Calculated properties

[optB88-vdW//r²SCAN+rVV10] amorphous SiO2 surface with an OH density of 4.1 nm⁻², bis(cyclopentadienyl)cobalt adsorbed on a full inhibitor layer of bis(dimethylamino)dimethylsilane (bound by SiMe2(NMe2)2 + H* → SiC4H12N* + C2H7N; 2.1 per nm²), 1.45 nm² supercell (remark: not checked against measurements; one patch of a glass that a learned potential made; the slab has a lower form): molecular ΔE_ads (negative for binding) = -0.97 eV